{"formula": "amorphous oxide with a metal composition of In:Ga:Zn = 3:2:1", "case": "O atom (bonded to 2 In, 1 Ga and 1 Zn; to 1 In, 1 Ga and 1 Zn without the defect; 3.93 Å from the defect) at an O vacancy with one H 2.3 Å away (charge -1; as H on metal; the missing O was bonded to 2 In and 2 Ga; the metals nearest to the vacant site are In at 1.8 Å, Ga at 2.2 Å, In at 2.4 Å, Ga at 2.4 Å and In at 2.8 Å)", "xc": "HSE06 on r²SCAN geometries", "remark": "such values missed their lab check; a learned potential made the glass; metals trap two of the electrons, and in HSE06 such forms are almost never as stable as charge +1", "¹⁷O quadrupolar coupling constant C_Q [MHz]": -2.59}
{"formula": "amorphous In-Ga oxide (In:Ga = 1:5)", "case": "O atom (bonded to 1 In and 2 Ga; 3.75 Å from the defect) at an O vacancy holding one H (charge +1; as H on metal; the missing O was bonded to 1 In and 2 Ga; nearest metals Ga at 1.9 Å, Ga at 2.1 Å, In at 2.2 Å, Ga at 3.6 Å and Ga at 3.6 Å)", "xc": "LAK on r²SCAN geometries", "remark": "such values missed their lab check; a learned potential made the glass", "¹⁷O quadrupolar coupling constant C_Q [MHz]": 3.56}